crystal; space group; system; method; remark; result
V4CN3; #25; -; LAK; -; mean density of states in a window of roughly ±0.2 eV centred on E_F 0.602 states/eV per atom
IrCu2Al; F-43m; -; vdW-DF-C09; -; "mean density of states in a window of roughly ±0.2 eV centred on E_F 0.348 states/eV per atom; mean Fermi speed 7.331 10⁵ m/s"
NaRhTe2; #166; -; HSE06 hybrid DFT; -; volume per atom 25 Å³/atom
ZrIn2Ga; #139; -; PET-OMAD-S (machine-learned potential); without LO-TO splitting; highest optical phonon frequency at Γ 186 1/cm
Y2C electride; #166; biaxial ε_∥ = -1.6%, (0001) plane; DFT (PBEsol); -; "mean density of states in a window of roughly ±0.2 eV centred on E_F 0.897 states/eV per atom; mean Fermi speed 2.475 10⁵ m/s; strain energy per atom 6.653 meV atom⁻¹; ⟨σ_∥⟩ (tension positive) -3.103 GPa"
V4AuSnC2; #187; -; HSE06 hybrid DFT; -; volume per atom 13 Å³/atom
SrZrP2O8; #12; -; r2SCAN+D3(BJ); -; "minimum optical phonon frequency ω_min at the Γ point (imaginary modes negative) -44.73 1/cm; ε_∞ (isotropic average) 2.920; direction-averaged n(0) 1.709"
Sr2AuN; R3m; -; r2SCAN meta-GGA; -; E_form -0.8 eV/atom
Pt2CuIn; #225; -; r2SCAN+D3(BJ)-ATM; -; volume per atom 15 Å³/atom
HfZrGe2O8; #119; biaxial ε_∥ = -1.5%, (100) plane; DFT (PBEsol); -; volume per atom 11 Å³/atom
VNb4; #166; -; PET-OMAD-S (machine-learned potential); -; "Voigt–Reuss–Hill shear modulus 17.64 GPa; VRH Young's modulus 50.91 GPa; C11 170.7 GPa; C12 133.1 GPa; C13 140.7 GPa; C33 162.2 GPa"
K2Mg3PbP4; #21; -; DFT (PBEsol); doubtful: the gap is so narrow that the bands may be inverted; harmonic mean of the directional hole effective masses 0.628 m0
Nb2TiMo; #12; -; r2SCAN+SOC; -; calculated band gap 0.0 eV
LiFe2IO6; #146; -; r2SCAN+rVV10; -; volume per atom 11 Å³/atom
MgMoCu2; #123; -; BLYP; -; volume per atom 15 Å³/atom
ScRhPdCu; Pmmm; -; vdW-DF3-opt1; -; volume per atom 14 Å³/atom
NbW3Mo6; Amm2; -; r2SCAN meta-GGA; -; volume per atom 16 Å³/atom
La2PtCu3; #25; -; HISS; -; mean density of states in a window of roughly ±0.4 eV centred on E_F 0.509 states/eV per atom
BS; #42; lattice parameters set to BSe values; rev-vdW-DF2; -; calculated minimum direct band gap 2.577 eV
lime (CaO); -; biaxial ε_∥ = +1%, (110) plane; DFT (PBEsol); -; "strain energy per atom 1.843 meV atom⁻¹; ⟨σ_∥⟩ (tension positive) 2.406 GPa"
NbW3Al4; #6; -; HSE06 hybrid DFT; -; volume per atom 16 Å³/atom
HfGeO4; #88; +2.4% axial strain along [100] at fixed cross-section; DFT (PBEsol); -; low-frequency dielectric constant 18
MoBr3; R-3c; -; r2SCAN+rVV10; not the ground state; net spin moment 0.8 μB/atom
SrCa3TeS3; #38; -; vdW-DF-cx; -; volume per atom 26 Å³/atom
BaAuGa3; #107; -; DFT-LDA; -; mean density of states in a window of roughly ±0.2 eV centred on E_F 0.416 states/eV per atom
ZrMo3C4; #139; lattice parameters set to ZrTa3C4 values; HSE06 hybrid DFT; -; calculated band gap 0.0 eV
CaMnF6; #148; -; DFT (PBEsol); without LO-TO splitting; highest optical phonon frequency at Γ 627 1/cm
La2CoGe; R3m; -; DFT (PBEsol); -; E_form -0.4 eV/atom
Sr5Sb2OTe; #123; -; HSE06 hybrid DFT; -; "C13 20.23 GPa; C33 74.31 GPa; C44 20.11 GPa; Poisson's ratio (Voigt–Reuss–Hill average) 0.236; longitudinal wave velocity of the polycrystalline aggregate 3.996 km s⁻¹; polycrystalline transverse sound velocity 2.349 km s⁻¹"
AgBGeO4; #82; -; r2SCAN meta-GGA; -; E_form -1.7 eV/atom
Lu2CrO6; #121; lattice parameters set to Lu2MoO6 values; HSE06 hybrid DFT; -; calculated band gap 3.7 eV
Ru3Ga; Fm-3m; on the lattice of Fe3Ga; WC; -; calculated band gap 0.0 eV